{"compound": "monoclinic ordered Sn0.5Ge0.5", "space_group": "C2/m, No. 12", "system": "at 2 GPa", "method": "r2SCAN+rVV10", "near-Fermi-level density of states (DOS, window half-width ≈ 0.2 eV) [states/eV per atom]": 0.009}
{"compound": "trigonal MgCd2SeTe2", "space_group": "P3m1, No. 156", "method": "DFT-r2SCAN", "remark": "doubtful", "c-axis lattice thermal conductivity at 300 K [W/(m K)]": 4.061}
{"compound": "SrCdIn", "space_group": "Imm2", "method": "vdW-DF-cx", "volume per atom [Å³/atom]": 28.3}
{"compound": "hexagonal ZnSc3N", "space_group": "P63/m, No. 176", "method": "vdW-DF3-opt1", "near-Fermi-level density of states (DOS, window half-width ≈ 0.2 eV) [states/eV per atom]": 0.520}
{"compound": "CsRbK2ZnSb2", "space_group": "R3m", "system": "on the lattice of CsRbK2ZnAs2", "method": "DFT-r2SCAN", "calculated bandgap [eV]": 1.44}
{"compound": "hexagonal BaSi2", "space_group": "P6/mmm, No. 191", "system": "[11-20] axis strained uniaxially by +1%", "method": "DFT-HSE06", "near-Fermi-level density of states (DOS, window half-width ≈ 0.2 eV) [states/eV per atom]": 0.505, "average electron speed at the Fermi level [10⁵ m/s]": 6.785, "energy difference ΔE with respect to the unstrained lattice [meV per atom]": -0.608, "uniaxial stress (tension positive) [GPa]": -0.165}
{"compound": "rhombohedral Ir4P4TeS3", "space_group": "R3, No. 146", "method": "DFT-PBEsol", "formation energy from the elements [eV/atom]": -0.70}
{"compound": "monoclinic Y2O3", "system": "[100] axis strained uniaxially by +2.25%", "method": "DFT-HSE06", "d_max from Y to its first coordination shell [Å]": 2.776, "⟨ε_⊥⟩ [%]": -0.613}
{"compound": "cubic GaLi3", "space_group": "Fm-3m, No. 225", "system": "-3.6% biaxial strain parallel to (110), zero out-of-plane strain", "method": "DFT-r2SCAN", "near-Fermi-level density of states (DOS, window half-width ≈ 0.2 eV) [states/eV per atom]": 0.356, "average electron speed at the Fermi level [10⁵ m/s]": 8.802, "energy difference ΔE with respect to the unstrained lattice [meV per atom]": 10.04, "average in-plane stress (tensile positive) [GPa]": -3.104}
{"compound": "ZrNb3Al2C2", "space_group": "P3m1", "method": "PET-OMAD-S (machine-learned potential)", "formation energy from the elements [eV/atom]": -0.61}
{"compound": "rhombohedral Zn2SiGeSe6", "space_group": "R3, No. 146", "system": "uniaxial strain ∥ [0001]: +1.5%, transverse dimensions constant", "method": "rVV10", "energy difference ΔE with respect to the unstrained lattice [meV per atom]": 0.589, "uniaxial stress (tension positive) [GPa]": 0.523}
{"compound": "rhombohedral ordered AlP0.2Sb0.8", "space_group": "R3m, No. 160", "method": "PET-OMAD-S (machine-learned potential)", "formation energy from the elements [eV/atom]": -0.16}
{"compound": "monoclinic TlRbCs2F4", "space_group": "P2/m, No. 10", "method": "HSE12s", "lowest zone-center optical phonon frequency (negative if imaginary) [cm^-1]": -37.73}
{"compound": "trigonal Hg4SSeTe2", "space_group": "P3m1, No. 156", "method": "PET-MAD-S 1.6 (machine-learned potential)", "c44 [GPa]": 9.86, "Poisson's ratio (Hill)": 0.374, "speed of sound (longitudinal, polycrystalline) [km/s]": 2.742, "transverse acoustic velocity v_T in polycrystalline form [km/s]": 1.231, "θ_D from the mean sound velocity [K]": 130.7}
{"compound": "tetragonal Pt3Si", "space_group": "I4/mcm, No. 140", "method": "DFT-PBEsol", "volume per atom [Å³/atom]": 14.5}
{"compound": "tetragonal ZrKCs2OCl5", "space_group": "I4mm, No. 107", "method": "DFT-r2SCAN", "remark": "without LO-TO splitting", "highest Γ-point phonon frequency [cm^-1]": 827}